{"compound": "tetragonal (P42/nmc) phase of Hf₀.₅Zr₀.₅O₂ doped with Sc on 6.25% of cation sites, with 1.56% of the O sites vacant for charge compensation", "system": "polar-phase (111) in-plane lattice, ε∥ = +2%, this phase in its lowest-energy epitaxial orientation, single quasirandom Hf₁₅Zr₁₅Sc₂O₆₃ supercell", "method": "HSE06 on r2SCAN+rVV10 geometries", "remark": "not checked against measurements; the tetragonal cell is distorted, and is tetragonal only on average", "ΔE_HOMO relative to the polar Pca2_1 film, aligned at the anions [eV]": -0.11, "CBM relative to the polar Pca21 film's CBM, anion-aligned [eV]": 0.46}
{"compound": "t-HfO₂ (P42/nmc)", "system": "on a (101) polar-phase template at +2% epitaxial strain, each phase in its own minimum-energy orientation", "method": "HSE06 on r2SCAN+rVV10 geometries", "remark": "not checked against measurements; the tetragonal cell is distorted, and is tetragonal only on average", "ΔE_HOMO relative to the polar Pca2_1 film, aligned at the anions [eV]": -0.22, "CBM relative to the polar Pca21 film's CBM, anion-aligned [eV]": 0.07}
{"compound": "monoclinic Hf₀.₅Zr₀.₅O₂, space group P21/c, doped with lanthanum (6.25% of cation sites) and containing 1.56% compensating oxygen vacancies", "system": "polar-phase (111) in-plane lattice, ε∥ = -3%, this phase in its lowest-energy epitaxial orientation, single quasirandom Hf₁₅Zr₁₅La₂O₆₃ supercell", "method": "HSE06 on r2SCAN+rVV10 geometries", "remark": "not checked against measurements", "ΔE_HOMO relative to the polar Pca2_1 film, aligned at the anions [eV]": -0.05, "CBM relative to the polar Pca21 film's CBM, anion-aligned [eV]": -0.13}
{"compound": "monoclinic ZrO₂, space group P21/c, doped with yttrium (6.25% of cation sites) and containing 1.56% compensating oxygen vacancies", "system": "polar-phase (111) in-plane lattice, ε∥ = +1%, this phase in its lowest-energy epitaxial orientation, single quasirandom Zr₃₀Y₂O₆₃ supercell", "method": "HSE06 on r2SCAN+rVV10 geometries", "remark": "not checked against measurements", "ΔE_HOMO relative to the polar Pca2_1 film, aligned at the anions [eV]": -0.20, "CBM relative to the polar Pca21 film's CBM, anion-aligned [eV]": -0.02}
{"compound": "monoclinic ZrO₂, space group P21/c, doped with scandium (6.25% of cation sites) and containing 1.56% compensating oxygen vacancies", "system": "polar-phase (111) in-plane lattice, ε∥ = -1%, this phase in its lowest-energy epitaxial orientation, single quasirandom Zr₃₀Sc₂O₆₃ supercell", "method": "HSE06 on r2SCAN+rVV10 geometries", "remark": "not checked against measurements; the monoclinic phase is strongly distorted", "ΔE_HOMO relative to the polar Pca2_1 film, aligned at the anions [eV]": -0.13, "CBM relative to the polar Pca21 film's CBM, anion-aligned [eV]": 0.18}
{"compound": "orthorhombic antipolar ZrO₂ (space group No. 61, Pbca) containing calcium on 3.12% of its cation sites and charge-balancing oxygen vacancies on 1.56% of its O sites", "system": "polar-phase (001) in-plane lattice, ε∥ = +1%, this phase in its lowest-energy epitaxial orientation, single quasirandom Zr₃₁CaO₆₃ supercell", "method": "HSE06 on r2SCAN+rVV10 geometries", "remark": "not checked against measurements", "ΔE_HOMO relative to the polar Pca2_1 film, aligned at the anions [eV]": -0.11, "CBM relative to the polar Pca21 film's CBM, anion-aligned [eV]": 0.13}
{"compound": "polar orthorhombic (Pca21) ZrO2 with Ba on 3.12% of the cation sites and compensating vacancies on 1.56% of the O sites", "system": "clamped to the polar phase's (111) plane at +2% biaxial strain, in its own lowest orientation, one quasi-random Zr31BaO63 cell", "method": "HSE06 on r2SCAN+rVV10 geometries", "remark": "not checked against measurements", "ΔE_HOMO relative to the polar Pca2_1 film, aligned at the anions [eV]": 0.00, "CBM relative to the polar Pca21 film's CBM, anion-aligned [eV]": 0.00}
{"compound": "vacancy-compensated Ga-doped Pca2₁ Hf₀.₅Zr₀.₅O₂, Ga on 6.25% of cation sites and vacancies on 1.56% of O sites", "system": "polar-phase (111) in-plane lattice, ε∥ = -1%, this phase in its lowest-energy epitaxial orientation, single quasirandom Hf₁₅Zr₁₅Ga₂O₆₃ supercell", "method": "HSE06 on r2SCAN+rVV10 geometries", "remark": "not checked against measurements", "ΔE_HOMO relative to the polar Pca2_1 film, aligned at the anions [eV]": 0.00, "CBM relative to the polar Pca21 film's CBM, anion-aligned [eV]": 0.00}
{"compound": "monoclinic (P21/c) HfO2 with uncompensated vacancies on 1.56% of the O sites", "system": "clamped to the polar phase's (111) plane at +2% biaxial strain, in its own lowest orientation, Hf32O63 cell", "method": "HSE06 on r2SCAN+rVV10 geometries", "remark": "not checked against measurements", "ΔE_HOMO relative to the polar Pca2_1 film, aligned at the anions [eV]": -0.15, "CBM relative to the polar Pca21 film's CBM, anion-aligned [eV]": -0.01}
{"compound": "tetragonal (P42/nmc) ZrO2", "system": "clamped to the polar phase's (111) plane at 0% biaxial strain, in its own lowest orientation", "method": "HSE06 on r2SCAN+rVV10 geometries", "remark": "not checked against measurements", "ΔE_HOMO relative to the polar Pca2_1 film, aligned at the anions [eV]": -0.21, "CBM relative to the polar Pca21 film's CBM, anion-aligned [eV]": -0.01}
{"compound": "HfO₂:Ti (6.25 cat%) in the monoclinic P21/c phase", "system": "polar-phase (001) in-plane lattice, ε∥ = -3%, this phase in its lowest-energy epitaxial orientation, single quasirandom Hf₃₀Ti₂O₆₄ supercell", "method": "HSE06 on r2SCAN+rVV10 geometries", "remark": "not checked against measurements", "ΔE_HOMO relative to the polar Pca2_1 film, aligned at the anions [eV]": -0.10, "CBM relative to the polar Pca21 film's CBM, anion-aligned [eV]": -0.01}
{"compound": "tetragonal (P42/nmc) phase of Hf₀.₅Zr₀.₅O₂ doped with Mg on 3.12% of cation sites, with 1.56% of the O sites vacant for charge compensation", "system": "polar-phase (111) in-plane lattice, ε∥ = -1%, this phase in its lowest-energy epitaxial orientation, single quasirandom Zr₁₆Hf₁₅MgO₆₃ supercell", "method": "HSE06 on r2SCAN+rVV10 geometries", "remark": "not checked against measurements; the tetragonal cell is distorted, and is tetragonal only on average", "ΔE_HOMO relative to the polar Pca2_1 film, aligned at the anions [eV]": -0.08, "CBM relative to the polar Pca21 film's CBM, anion-aligned [eV]": 0.32}
{"compound": "tetragonal (P42/nmc) ZrO2 with Gd on 6.25% of the cation sites and compensating vacancies on 1.56% of the O sites", "system": "clamped to the polar phase's (001) plane at -2% biaxial strain, in its own lowest orientation, one quasi-random Zr30Gd2O63 cell", "method": "HSE06 on r2SCAN+rVV10 geometries", "remark": "not checked against measurements; 4f levels left out", "ΔE_HOMO relative to the polar Pca2_1 film, aligned at the anions [eV]": -0.08, "CBM relative to the polar Pca21 film's CBM, anion-aligned [eV]": 0.39}
{"compound": "Pbcn-phase HfO₂ with Ba substituting 3.12% of the cations, compensated by O vacancies at 1.56% of O sites", "system": "polar-phase (001) in-plane lattice, ε∥ = 0%, this phase in its lowest-energy epitaxial orientation, single quasirandom Hf₃₁BaO₆₃ supercell", "method": "HSE06 on r2SCAN+rVV10 geometries", "remark": "not checked against measurements", "ΔE_HOMO relative to the polar Pca2_1 film, aligned at the anions [eV]": -0.27, "CBM relative to the polar Pca21 film's CBM, anion-aligned [eV]": -0.25}
{"compound": "polar orthorhombic (Pca21) HfO2 with Al on 6.25% of the cation sites and compensating vacancies on 1.56% of the O sites", "system": "clamped to the polar phase's (001) plane at -1% biaxial strain, in its own lowest orientation, one quasi-random Hf30Al2O63 cell", "method": "HSE06 on r2SCAN+rVV10 geometries", "remark": "not checked against measurements", "ΔE_HOMO relative to the polar Pca2_1 film, aligned at the anions [eV]": 0.00, "CBM relative to the polar Pca21 film's CBM, anion-aligned [eV]": 0.00}
{"compound": "non-polar orthorhombic HfO₂ (space group Pbcn) doped with 6.25 cat.% Ce", "system": "polar-phase (111) in-plane lattice, ε∥ = +2%, this phase in its lowest-energy epitaxial orientation, single quasirandom Hf₃₀Ce₂O₆₄ supercell", "method": "HSE06 on r2SCAN+rVV10 geometries", "remark": "not checked against measurements", "ΔE_HOMO relative to the polar Pca2_1 film, aligned at the anions [eV]": -0.23, "CBM relative to the polar Pca21 film's CBM, anion-aligned [eV]": -0.10}